r2SCAN+rVV10 predicts that wurtzite MgSe (spin polarisation off) has a mass per unit volume of 3.29 g cm⁻³ and an atomization energy per atom of 3.71 eV atom⁻¹. When MgSe (phase not stated) is measured, the density is 4.21 g/cm³ and the cohesive energy is 3.43 eV per atom (heats of formation).

QSGW gives ordered Rb₀.₂₅K₀.₅Li₀.₂₅Ge₀.₇₅Si₀.₂₅ (#31) an Eg^dir (QSGW) of 2.88 eV.

DFT-HSE06 predicts that Ba4Mn2Ti2O11 (P42/mmc) has a calculated smallest direct gap of 1.95 eV.

r2SCAN+rVV10 predicts that tantalum iridium silicide (TaIrSi) (#62) has a shear modulus G of 143 GPa and an E-modulus of 367 GPa.